crystal, system, theory, remark, result
amorphous SiO2 with 4.1 OH per nm², "reaction O-H* + MoO2Cl2 → O-MoO2Cl* + HCl at a full inhibitor layer of (dimethylamino)dimethyl(3,3,3-trifluoropropyl)silane (bound by SiMe2(C2H4CF3)(NMe2) + H* → SiC5H10F3* + C2H7N; 2.1 per nm²), 1.45 nm² cell", HSE06-D3(BJ)//r2SCAN+rVV10, not checked against measurements; an unconfirmed saddle; one patch of a glass that a learned potential made; the slab has a lower form, energy of the transition state with respect to the separated reactants 0.32 eV; surface reaction barrier starting from the adsorbed state 0.87 eV
Ru(0001) (clean surface), "reaction [C4H6O2]H* + RuO4 → [C4H6O2]ORuO2(OH)* at a full inhibitor layer of butanoic acid (bound by nPrCOOH → C4H7O2* + ½ H2; 6.3 per nm²), less one molecule per cell,, simulation cell cross-section 1.57 nm²", rev-vdW-DF2//r2SCAN+rVV10, not checked against measurements, reaction energy from the separated reactants to the adsorbed products -0.90 eV
OH-terminated amorphous HfO2 (6.7 OH nm⁻²), "reaction [C2H4S2]H* + Hf(NMe2)4 → [C2H4S2]Hf(NMe2)3* + HNMe2 (Hf(NMe2)4 = tetrakis(dimethylamido)hafnium) at a full inhibitor layer of 1,2-ethanedithiol (bound by ethanedithiol + OH* → C2H5S2* + H2O; 3.3 per nm²), simulation cell cross-section 1.19 nm²", r2SCAN+rVV10, one patch of a glass that a learned potential made, H–N distance of the forming or breaking bond in the activated complex 1.57 Å; Hf–S distance of the forming or breaking bond in the activated complex 2.95 Å; S–H distance of the forming or breaking bond in the activated complex 1.51 Å; Hf–N distance of the forming or breaking bond in the activated complex 2.14 Å
Cu(111) (clean surface), "reaction HfCl4 → HfCl3* + Cl* at a full inhibitor layer of butylsilane (bound by SiH3(nBu) → SiC4H11* + ½ H2; 6.1 per nm²), 1.48 nm² surface unit cell, gas-phase pressure of 10 Pa", transition-state theory on r2SCAN+rVV10, "not checked against measurements; a surface atom is drawn up, over an unknown barrier; from a constrained structure, not a true saddle; the final products' energy is unknown; with estimated vibrations", "common logarithm of the net per-site reaction rate in s⁻¹ at 150 °C, competition from other reactions ignored -56.5; common logarithm of the net per-site reaction rate in s⁻¹ at 250 °C, competition from other reactions ignored -45.7; common logarithm of the net per-site reaction rate in s⁻¹ at 350 °C, competition from other reactions ignored -38.3"
"amorphous WO3 with 4.1 OH per nm² (a model of tungsten's native oxide), carrying the product of Mo(PhEt)2 → Mo(PhEt)* + PhEt", "H2 adsorbed, 1.46 nm² cell", rev-vdW-DF2//r2SCAN+rVV10, not checked against measurements; one patch of a glass that a learned potential made; the precursor's own reaction is doubtful, "adsorption energy of the intact molecule, negative when bound -0.11 eV"
Co(0001) (clean surface), "H2O adsorbed on a full inhibitor layer of 3-hexyne (bound by hexyne → C6H9* + ½ H2; 3.4 per nm²), simulation cell cross-section 1.47 nm²", transition-state theory on optB88-vdW//r2SCAN+rVV10, r2SCAN+rVV10 missed its lab check on layers' densities and losses, k_B T² d ln k_des/dT for molecular desorption at 250 °C 0.13 eV; log10 of the molecular desorption rate constant in s⁻¹ at 150 °C 11.9; log10 of the molecular desorption rate constant in s⁻¹ at 250 °C 12.3; log10 of the molecular desorption rate constant in s⁻¹ at 350 °C 12.5; log10 of the molecular desorption rate constant in s⁻¹ at 450 °C 12.6
amorphous Si3N4 with 4.3 F and 4.3 NH per nm², "bis(ethylcyclopentadienyl)ruthenium adsorbed, 1.16 nm² cell", rev-vdW-DF2//r2SCAN+rVV10, not checked against measurements; crowded by its periodic images; one patch of a glass that a learned potential made; the slab has a lower form, "adsorption energy of the intact molecule, negative when bound -0.76 eV"
bare W(110), "reaction SiH3(NSi2H6) → SiH3* + NSi2H6* at a full inhibitor layer of butanethiol (bound by BuSH → C4H9S* + ½ H2; 6.1 per nm²), less one molecule per cell,, 1.48 nm² cell, gas at 10 Pa", transition-state theory on r2SCAN+rVV10, "not checked against measurements; from a constrained structure, not a true saddle; other bonds change too; the inhibitors move aside, over an unknown barrier; the reference layer relaxed to a lower form; the top may be a constrained point on the way into the layer; with estimated vibrations", log10(A / s⁻¹) for the reaction from the adsorbed state at 250 °C 12.1; log10 of the rate constant from the adsorbed state in s⁻¹ at 250 °C 4.3
"NH2/H-terminated Si(100)-(2×1) (one of each per dimer, all NH2 on the same side of the dimer row)", "HfCl4 adsorbed on a full inhibitor layer of butanethiol (bound by BuSH + NH2* → C4H9S* + NH3; 3.4 per nm²), less one molecule per cell,, simulation cell cross-section 1.18 nm²", rev-vdW-DF2//r2SCAN+rVV10, not checked against measurements, "adsorption energy of the intact molecule, negative when bound -1.32 eV"
OH-covered wurtzite CoO(0001) (5.7 bridging OH/nm²) as a model for the native oxide on Co, "reaction O-H* + SiMe2(NMe2)2 → O-SiMe2(NMe2)* + HNMe2 (SiMe2(NMe2)2 = bis(dimethylamino)dimethylsilane), simulation cell cross-section 1.40 nm²", rev-vdW-DF2//r2SCAN+rVV10, r2SCAN+rVV10 missed its lab check on barriers; a lower path may exist; includes a rearrangement of the surface; this method nearly closes the oxide's gap, surface reaction barrier starting from the adsorbed state 0.77 eV
bare TiN(100), "dicarbonyl(cyclopentadienyl)(ethyl)ruthenium adsorbed on a full inhibitor layer of bis(dimethylamino)dimethylsilane (bound by SiMe2(NMe2)2 → SiC4H12N* + C2H6N*; 1.1 per nm²), 1.78 nm² cell", transition-state theory on r2SCAN+rVV10, not checked against measurements; its electronic state is in doubt; with estimated vibrations, "k_B T² d ln k_des/dT for molecular desorption at 250 °C 0.87 eV; log10 of the pre-exponential for desorption of the adsorbed molecule without reaction, in s⁻¹, at 250 °C 19.0; log10 of the molecular desorption rate constant in s⁻¹ at 150 °C 8.7; log10 of the molecular desorption rate constant in s⁻¹ at 250 °C 10.7; log10 of the molecular desorption rate constant in s⁻¹ at 350 °C 12.0"
OH-terminated amorphous Al2O3 (7.2 OH nm⁻²), "MoCl5 adsorbed on a full inhibitor layer of benzoic acid (bound by PhCOOH + OH* → C7H5O2* + H2O; 4.5 per nm²), less one molecule per cell,, 1.11 nm² surface unit cell, gas-phase pressure of 10 Pa", transition-state theory on HSE06-D3(BJ)//r2SCAN+rVV10, not checked against measurements; one patch of a glass that a learned potential made; the slab has a lower form; with estimated vibrations, "log₁₀ of the equilibrium fractional surface coverage of the undissociated molecule at 400 °C, reactions excluded -6.9"
"disordered RuO2 layer on Ru(0001), with 3.8 OH per nm² (a model of ruthenium's native oxide)", "reaction O-H* + AlMe3 → O-AlMe2* + CH4 (AlMe3 = trimethylaluminium), 1.57 nm² cell", r2SCAN+rVV10, this method missed its lab check on barriers; a higher saddle may lie on the way; one patch of a glass that a learned potential made; the reference surface relaxed to a lower form, energy of the transition state with respect to the separated reactants -1.49 eV
bare Pt(111), "tricarbonyl(trimethylenemethane)ruthenium adsorbed on a full inhibitor layer of butylphosphonic acid (bound by BuPO3H2 → PC4H10O3* + ½ H2; 4.8 per nm²), 1.67 nm² cell", r2SCAN+rVV10, not checked against measurements, "adsorption energy of the intact molecule, negative when bound -0.37 eV"
"amorphous Ta2O5 with 4.7 OH per nm², carrying the product of O-H* + RuCpEt(CO)2 → O-Ru(C5H5)(CO)2* + C2H6", "reaction Ru(C5H5)(CO)2* + H2 → RuH(C5H5)(CO)2* + H* (with that H on an atom that held the fragment, and then RuC7H6O2 leaves to the gas), 1.27 nm² cell", ωB97M-V//r2SCAN+rVV10, not checked against measurements; one patch of a glass that a learned potential made; the slab has a lower form, "surface reaction barrier starting from the adsorbed state 1.27 eV; energy of the transition state with respect to the separated reactants 1.17 eV; reaction energy from the separated reactants to the adsorbed products -0.53 eV; ΔE, separated reactants → separated products 0.53 eV; desorption energy of the gaseous by-product 1.06 eV"